With PBEsol, we obtain for ScInAlN3 (scandium indium aluminum nitride) (P3m1) (at a pressure of 4 GPa) a min. optical phonon freq. at Γ (imag. as negative) of 137.4 cm^-1, a lattice thermal conductivity at 300 K, averaged over x, y and z of 11.71 W/(m K), a 300 K lattice thermal conductivity (LTC) transverse to the c axis of 12.58 W/(m K), a c-axis phonon thermal conductivity κ_ph at T = 300 K of 9.978 W/(m K) and an orientation-averaged phonon thermal conductivity at 300 K for isotopically pure material of 11.72 W/(m K).
With PBEsol, we obtain for Ba3Na3P2Sb (P-62m) a min. optical phonon freq. at Γ (imag. as negative) of 56.55 cm^-1.
With r²SCAN, we obtain for Sc2O3 (Pbcn) a min. optical phonon freq. at Γ (imag. as negative) of 130.1 cm^-1, a ⟨ε_∞⟩ of 4.572 and a directionally averaged long-wavelength refractive index of 2.138. In the lab, Sc2O3 (Ia-3) shows an electronic permittivity of 3.96 (square of refractive index) and a refractive index of 1.91.
With HISS+SOC, we obtain for BaAu2Si2 (barium gold silicide) (I4/mmm) a min. optical phonon freq. at Γ (imag. as negative) of 49.38 cm^-1.
With PET-OMat-S (machine-learned potential), we obtain for Ag4Zn2Ga (Cmmm) a min. optical phonon freq. at Γ (imag. as negative) of 50.99 cm^-1.
Calculations on AlP (aluminum phosphide) (P42/mnm) with r²SCAN yield a min. optical phonon freq. at Γ (imag. as negative) of 50.63 cm^-1, a lattice thermal conductivity at 300 K, averaged over x, y and z of 53.37 W/(m K), a 300 K lattice thermal conductivity (LTC) transverse to the c axis of 45.72 W/(m K), a c-axis phonon thermal conductivity κ_ph at T = 300 K of 68.67 W/(m K) and an orientation-averaged phonon thermal conductivity at 300 K for isotopically pure material of 53.37 W/(m K). Measurements on AlP (sphalerite, F-43m) find a thermal conductivity of 92 W/(m K) (300 K). Measurements on AlP (zincblende, F-43m) find a thermal conductivity of 0.9 W/(cm K).
Calculations on Co4CuAgAl2 (Cmmm) with HSE06 yield a min. optical phonon freq. at Γ (imag. as negative) of 88.63 cm^-1.
Calculations on Na3RbAg2Bi2 (Pm) with PET-OMat-S+D3(BJ) (machine-learned potential) yield a min. optical phonon freq. at Γ (imag. as negative) of 43.09 cm^-1.
With PBEsol, we obtain for Ba2AgPO6 (I4/m) a min. optical phonon freq. at Γ (imag. as negative) of 70.24 cm^-1.
With PBEsol, we obtain for Rb3BAs2 (C2/c) (sheared by +5.4% between the [001] and [010] axes) a min. optical phonon freq. at Γ (imag. as negative) of 41.82 cm^-1, a ⟨ε_∞⟩ of 4.784 and a directionally averaged long-wavelength refractive index of 2.187.
With PET-OMAD-S (machine-learned potential), we obtain for Hf2MoSiC4 (P3m1) (+2.25% uniaxial strain along [1-100]) a min. optical phonon freq. at Γ (imag. as negative) of 49.03 cm^-1.
With PBEsol, we obtain for KCoO2 (potassium cobalt oxide) (P4/nmm) (biaxially strained by -2% in the (001) plane) (remark: not the ground state) a min. optical phonon freq. at Γ (imag. as negative) of -118.8 cm^-1.
Calculations on intermetallic Au2AgZn (C2/m) with PBEsol yield a min. optical phonon freq. at Γ (imag. as negative) of 68.89 cm^-1.
With HSE06, we obtain for intermetallic SrMg2Sn2 (I4/mmm) a min. optical phonon freq. at Γ (imag. as negative) of 28.35 cm^-1.
With HSE06, we obtain for TiAgKRbOF5 (Imm2) a min. optical phonon freq. at Γ (imag. as negative) of -58.81 cm^-1.
With PBEsol, we obtain for intermetallic Co2ZnSn (Fm-3m) (biaxially strained by +0.8% in the (110) plane) a min. optical phonon freq. at Γ (imag. as negative) of 173.8 cm^-1.